crystal & space group & system & functional & computed band-gap energy [eV] \\
\hline
SrCaO2 & #166 & - & GW (G0W0@r2SCAN) & 5.41 \\
TiF2 & #160 & - & HLE17 & 1.15 \\
GaAlN2 & #129 & - & DD-RSH-CAM & 4.00 \\
TiSnPtS6 & #156 & [1-100]–[11-20] shear strain: +5.4% & HSE06+D3(BJ) & 0.69 \\